Simulation summary

Q: What does DFT-r2SCAN give for indium substituting for germanium (5-fold site) in LaCoGe3 [I4mm, tetragonal] (substitution level 1/15)?
A: The density of electronic states g(E) within roughly 0.4 eV on either side of the Fermi level is 0.380 states/eV per atom.

Q: What does DFT (LDA) give for beta-molybdenum digermanide?
A: The density of electronic states g(E) within roughly 0.4 eV on either side of the Fermi level is 0.265 states/eV per atom.

Task: estimate the DFT-PBEsol result for Sc6Sb2As3Te [C2/m, monoclinic].
Answer: density of electronic states g(E) within roughly 0.4 eV on either side of the Fermi level 0.297 states/eV per atom

Q: What does DFT-HSE06 give for SrMg4Ge3 [P4/mmm, tetragonal]?
A: The density of electronic states g(E) within roughly 0.4 eV on either side of the Fermi level is 0.116 states/eV per atom.

Q: What does DFT-HSE06 give for YNiAu [P21/c, monoclinic]?
A: The density of electronic states g(E) within roughly 0.4 eV on either side of the Fermi level is 0.480 states/eV per atom.

Task: estimate the DFT-HSE06 result for Mo substituting for Nb in TaNbC2 [P4/nmm] (1 in 8).
Answer: density of electronic states g(E) within roughly 0.4 eV on either side of the Fermi level 0.274 states/eV per atom

Task: estimate the AM05 result for Cu15In4 [P4/mmm].
Answer: density of electronic states g(E) within roughly 0.4 eV on either side of the Fermi level 0.313 states/eV per atom

Task: estimate the r2SCAN+D3(BJ)-ATM result for Ca3Ag2Zn [P4/mmm, tetragonal].
Answer: density of electronic states g(E) within roughly 0.4 eV on either side of the Fermi level 0.655 states/eV per atom

Task: estimate the DFT-HSE06 result for gallium substituting for zinc in TiZnIn2 [P4/mmm, tetragonal] (substitution level 1/8).
Answer: density of electronic states g(E) within roughly 0.4 eV on either side of the Fermi level 0.300 states/eV per atom

Q: What does HSE12s give for Sc6IrAg5 [Immm, orthorhombic]?
A: The density of electronic states g(E) within roughly 0.4 eV on either side of the Fermi level is 0.570 states/eV per atom.

Q: What does HSE12s give for a neutral vacancy on the silicon sublattice in Ti4Co7Si6 [Im-3m, cubic] (34 atoms per supercell)?
A: The density of electronic states g(E) within roughly 0.4 eV on either side of the Fermi level is 0.298 states/eV per atom.

Q: What does SOGGA give for BaPt4In6 [P-6m2]?
A: The density of electronic states g(E) within roughly 0.4 eV on either side of the Fermi level is 0.367 states/eV per atom.

Q: What does DFT-r2SCAN give for Ag4CuIn [Cm]?
A: The density of electronic states g(E) within roughly 0.4 eV on either side of the Fermi level is 0.270 states/eV per atom.

Q: What does optB88-vdW give for CsCl-type RhIn [Pm-3m, cubic]?
A: The density of electronic states g(E) within roughly 0.4 eV on either side of the Fermi level is 0.526 states/eV per atom.

Q: What does DFT-PBEsol give for gallium substituting for platinum in L12 PtNi3 [Pm-3m, cubic] (substitution level 1/8)?
A: The density of electronic states g(E) within roughly 0.4 eV on either side of the Fermi level is 1.470 states/eV per atom, the degree of spin polarisation around EF is -49.22 %, the total spin moment per cell is 16.93 Bohr magnetons and the maximum local spin moment is 0.654 Bohr magnetons.

Q: What does DFT (LDA) give for a neutral Se-on-Sb antisite (next to 1 S) in Sb6S2Se2Te5 [P-1] (30-atom cell)?
A: The density of electronic states g(E) within roughly 0.4 eV on either side of the Fermi level is 0.173 states/eV per atom.

Q: What does DFT-PBEsol give for Pd2AuAgSn4 [P-3m1, trigonal]?
A: The density of electronic states g(E) within roughly 0.4 eV on either side of the Fermi level is 0.407 states/eV per atom.

Task: estimate the r2SCAN+D3(BJ) result for Bi substituting for Se (next to 3 Ta) in ZrTaSe4 [P-3m1] (1 in 16).
Answer: density of electronic states g(E) within roughly 0.4 eV on either side of the Fermi level 0.351 states/eV per atom

Task: estimate the r2SCAN+rVV10 result for a neutral Ce vacancy in Ce4Rh12Si [Im-3m] (34-atom cell).
Answer: density of electronic states g(E) within roughly 0.4 eV on either side of the Fermi level 0.971 states/eV per atom

Q: What does DFT-HSE06 give for a neutral Hf-on-Ba antisite in BaHfAs2 [R-3m] (28-atom cell)?
A: The density of electronic states g(E) within roughly 0.4 eV on either side of the Fermi level is 0.216 states/eV per atom.

Task: estimate the DFT-HSE06 result for a neutral vacancy on the nickel sublattice (site 4 of 5) in PtNi5GeSi5 [Pm, monoclinic] (24 atoms per supercell).
Answer: density of electronic states g(E) within roughly 0.4 eV on either side of the Fermi level 0.228 states/eV per atom

Task: estimate the DFT-PBEsol result for Sr2AgPdAu8 [P-6m2] (remark: doubtful).
Answer: density of electronic states g(E) within roughly 0.4 eV on either side of the Fermi level 0.298 states/eV per atom

Q: What does N12 give for Sb substituting for Te in AgBiTe2 [R-3m] (1 in 14)?
A: The density of electronic states g(E) within roughly 0.4 eV on either side of the Fermi level is 0.305 states/eV per atom.

Q: What does DFT-HSE06 give for a neutral hydrogen interstitial defect in Ca3Mg7Zn2 [C2/m, monoclinic] (36 atoms per supercell) (remark: doubtful: the cell, or its vacuum, may be too small for this result)?
A: The density of electronic states g(E) within roughly 0.4 eV on either side of the Fermi level is 0.463 states/eV per atom.

Q: What does DFT-HSE06 give for La3Rh18GaSi11 [C2, monoclinic]?
A: The density of electronic states g(E) within roughly 0.4 eV on either side of the Fermi level is 0.271 states/eV per atom.

Q: What does TASK give for a neutral Ag vacancy (next to 11 Ag and 1 Pd) in PdAg8 [I4/mmm] (27-atom cell)?
A: The density of electronic states g(E) within roughly 0.4 eV on either side of the Fermi level is 0.217 states/eV per atom.

Q: What does N12 give for a neutral vacancy on the zirconium sublattice in Sc2ZrPd3 [P4/mmm, tetragonal] (24 atoms per supercell)?
A: The density of electronic states g(E) within roughly 0.4 eV on either side of the Fermi level is 0.828 states/eV per atom.

Task: estimate the DFT-PBEsol result for a neutral aluminum-on-barium antisite (14-fold site) in Ba5Al6 [P-6m2, hexagonal] (33 atoms per supercell).
Answer: density of electronic states g(E) within roughly 0.4 eV on either side of the Fermi level 0.706 states/eV per atom

Task: estimate the HSEsol result for niobium substituting for scandium (3-fold site) in Sc3C2Sb [P63/mmc, hexagonal] (substitution level 1/18) (remark: doubtful: the cells may differ in a second way, such as a distortion that only some of them made, so their differences needn't come from the stated change).
Answer: density of electronic states g(E) within roughly 0.4 eV on either side of the Fermi level 0.254 states/eV per atom

Task: estimate the AM05 result for a neutral H interstitial in ZrTa2NbN4 [P-6m2] (32-atom cell).
Answer: density of electronic states g(E) within roughly 0.4 eV on either side of the Fermi level 0.246 states/eV per atom

Q: What does GAM give for V7Al [Cmmm, orthorhombic]?
A: The density of electronic states g(E) within roughly 0.4 eV on either side of the Fermi level is 1.289 states/eV per atom.

Q: What does DFT-PBEsol give for Sr2RhPd3In4 [C222, orthorhombic]?
A: The density of electronic states g(E) within roughly 0.4 eV on either side of the Fermi level is 0.523 states/eV per atom.